Computed values

When the reaction Ta(NH)Cl5* → Ta(NH)Cl4* + Cl* on N-terminated ε-TaN(10-11) is calculated with harmonic transition-state theory on RPBE//rev-vdW-DF2, the decadic logarithm of the forward rate coefficient in s⁻¹ at 200 °C is 12.4, the decadic logarithm of the forward rate coefficient in s⁻¹ at 300 °C is 12.4 and the decadic logarithm of the forward rate coefficient in s⁻¹ at 400 °C is 12.4.
We ran harmonic transition-state theory on rev-vdW-DF2 on the elementary step CH3C(CH3)N* + * → CH3C(CH2)N* + H* on Co(0001) (remark: this method missed its lab check on barriers) and found that its decadic logarithm of the forward rate coefficient in s⁻¹ at 200 °C is 4.9, its decadic logarithm of the forward rate coefficient in s⁻¹ at 300 °C is 6.2, its decadic logarithm of the forward rate coefficient in s⁻¹ at 400 °C is 7.2 and its log10 of the reverse rate coefficient in s⁻¹ per surface site at 300 °C, for unit coverages of the reacting species is 5.4.
When SiH2I(ads) → SiH2(ads) + I(ads) on NiSi(111) with mixed Ni/Si termination is calculated with harmonic transition-state theory on RPBE//rev-vdW-DF2, the decadic logarithm of the forward rate coefficient in s⁻¹ at 200 °C is 9.3, the decadic logarithm of the forward rate coefficient in s⁻¹ at 300 °C is 9.9, the decadic logarithm of the forward rate coefficient in s⁻¹ at 400 °C is 10.3 and the log10 of the reverse rate coefficient in s⁻¹ per surface site at 300 °C, for unit coverages of the reacting species is 5.3.
We ran harmonic transition-state theory on rev-vdW-DF2 on CH2CHCCH2* + O* → CH2CCHCH* + OH* on Ru(10-15) (remark: this method missed its lab check on barriers) and found that its 200 °C forward rate constant per site at unit coverages, log10(k/s⁻¹) is -1.6, its 300 °C forward rate constant per site at unit coverages, log10(k/s⁻¹) is 0.9, its 400 °C forward rate constant per site at unit coverages, log10(k/s⁻¹) is 2.7 and its log10 of the reverse rate coefficient in s⁻¹ per surface site at 300 °C, for unit coverages of the reacting species is 0.9.
When the surface reaction Al(CH3CH(CH2)CH3)I2(ads) → AlI2(ads) + CH3CH(CH2)CH3(ads) on Al3Sc(111), Al/Sc-terminated is calculated with harmonic transition-state theory on r²SCAN+rVV10//rev-vdW-DF2 (remark: the same calculation in rev-vdW-DF2 missed its lab check on barriers), the decadic logarithm of the forward rate coefficient in s⁻¹ at 200 °C is -0.3, the decadic logarithm of the forward rate coefficient in s⁻¹ at 300 °C is 1.9, the decadic logarithm of the forward rate coefficient in s⁻¹ at 400 °C is 3.5, the log10 of the reverse rate coefficient in s⁻¹ per surface site at 300 °C, for unit coverages of the reacting species is 6.2 and the log10 of the probability of reaction per surface impingement from the gas at 300 °C is 0.0.
When the reaction cyclo[CH2CH2CHCHCH]* → CpH* + H* on Si-terminated C49-TiSi2(021) (axes a < c < b) is calculated with harmonic transition-state theory on rev-vdW-DF2 (remark: this method missed its lab check on barriers), the decadic logarithm of the forward rate coefficient in s⁻¹ at 200 °C is 3.6, the decadic logarithm of the forward rate coefficient in s⁻¹ at 300 °C is 5.3, the decadic logarithm of the forward rate coefficient in s⁻¹ at 400 °C is 6.5 and the log10 of the reverse rate coefficient in s⁻¹ per surface site at 300 °C, for unit coverages of the reacting species is 5.5.
We ran harmonic transition-state theory on rev-vdW-DF2 on the reaction RhF2* + H* → RhF* + HF* on Rh(111) (remark: this method missed its lab check on barriers; the saddle is only one stage's, and another may be higher; DFT didn't follow the whole path) and found that its 200 °C forward rate constant per site at unit coverages, log10(k/s⁻¹) is 4.7, its 300 °C forward rate constant per site at unit coverages, log10(k/s⁻¹) is 6.3, its 400 °C forward rate constant per site at unit coverages, log10(k/s⁻¹) is 7.4 and its log10 of the reverse rate coefficient in s⁻¹ per surface site at 300 °C, for unit coverages of the reacting species is 7.6.
We ran harmonic transition-state theory on r²SCAN+rVV10//rev-vdW-DF2 on CH3CHC(O)CHCHCHCH* + O* → CH3CHC(O)CHCHCHC* + OH* on Ir(111) (remark: the same calculation in rev-vdW-DF2 missed its lab check on barriers) and found that its 200 °C forward rate constant per site at unit coverages, log10(k/s⁻¹) is -0.6, its 300 °C forward rate constant per site at unit coverages, log10(k/s⁻¹) is 2.0, its 400 °C forward rate constant per site at unit coverages, log10(k/s⁻¹) is 3.8 and its log10 of the reverse rate coefficient in s⁻¹ per surface site at 300 °C, for unit coverages of the reacting species is 3.3.
We ran harmonic transition-state theory on RPBE//rev-vdW-DF2 on the elementary step NH3* → NH2* + H* on (CH3)3CN-covered Mo(110) with 2.9 preadsorbed (CH3)3CN per nm² (1.75 nm² cell) and found that its decadic logarithm of the forward rate coefficient in s⁻¹ at 200 °C is 6.2, its decadic logarithm of the forward rate coefficient in s⁻¹ at 300 °C is 7.3, its decadic logarithm of the forward rate coefficient in s⁻¹ at 400 °C is 8.1 and its log10 of the reverse rate coefficient in s⁻¹ per surface site at 300 °C, for unit coverages of the reacting species is -0.9.
We ran harmonic transition-state theory on optB88-vdW//rev-vdW-DF2 on SiH2F_ads → SiHF_ads + H_ads on silicon-terminated TaSi2(10-12) (remark: the same calculation in rev-vdW-DF2 missed its lab check on barriers; the surface itself rearranges) and found that its decadic logarithm of the forward rate coefficient in s⁻¹ at 200 °C is 10.6, its decadic logarithm of the forward rate coefficient in s⁻¹ at 300 °C is 11.0, its decadic logarithm of the forward rate coefficient in s⁻¹ at 400 °C is 11.3 and its log10 of the reverse rate coefficient in s⁻¹ per surface site at 300 °C, for unit coverages of the reacting species is 8.5.
When the splitting of surface-bound C2H4 into 2 surface-bound CH2 fragments on aluminum-terminated Al3Ti(110) is calculated with harmonic transition-state theory on optB88-vdW//rev-vdW-DF2 (remark: the same calculation in rev-vdW-DF2 missed its lab check on barriers), the decadic logarithm of the forward rate coefficient in s⁻¹ at 200 °C is 0.9, the decadic logarithm of the forward rate coefficient in s⁻¹ at 300 °C is 3.1, the decadic logarithm of the forward rate coefficient in s⁻¹ at 400 °C is 4.8, the log10 of the reverse rate coefficient in s⁻¹ per surface site at 300 °C, for unit coverages of the reacting species is -0.9 and the log10 of the probability of reaction per surface impingement from the gas at 300 °C is -9.5.
We ran harmonic transition-state theory on rev-vdW-DF2 on the reaction Ni(acac)* → Ni(CH3C(O)CC(CH3)O)* + H* on Al/Ni-terminated NiAl(110) (acac: acetylacetonate) (remark: this method missed its lab check on barriers; the barrier may be too low, as DFT didn't follow the whole path) and found that its decadic logarithm of the forward rate coefficient in s⁻¹ at 200 °C is 3.6, its decadic logarithm of the forward rate coefficient in s⁻¹ at 300 °C is 5.3, its decadic logarithm of the forward rate coefficient in s⁻¹ at 400 °C is 6.5 and its log10 of the reverse rate coefficient in s⁻¹ per surface site at 300 °C, for unit coverages of the reacting species is 4.9.